Task: estimate the r2SCAN ΔSCF on r2SCAN+rVV10 geometries result for a surface Ti atom (bonded to 5 N, and to O of the adsorbate; 0.1 Å below the adsorbate-free surface's top heavy atom; one of 2 alike) beside reacted hexafluoroacetylacetone (enol) (split into C5H2F5O2 (on Ti) and F (on Ti)) on TiN(100) (clean surface) (θ = 0.86 nm⁻²) (remark: its lab check passed, but had no case like this; other products may be lower).
Answer: binding energy offset of the titanium 2p3/2 photoemission peak from the substrate's own peak 0.18 eV, initial-state component of the Ti 2p3/2 binding energy shift with respect to the substrate line 0.25 eV and final-state (screening) contribution to the Ti 2p3/2 binding energy shift from the substrate line -0.07 eV

Q: What does RPBE ΔSCF on r2SCAN+rVV10 geometries give for a surface Ti atom (bonded to H and 8 Si, and to C and Al of the adsorbate; 0.1 Å above the adsorbate-free surface's top heavy atom) beside intact adsorbed AlMe2(OiPr) on clean C54 TiSi2(001) surface (θ = 0.64 nm⁻²) (remark: its lab check passed, but had no case like this; the thin slab distorts; the surface is metastable, as it has a lower form; a bond of the surface opens)?
A: The binding energy offset of the titanium 2p3/2 photoemission peak from the substrate's own peak is 0.62 eV.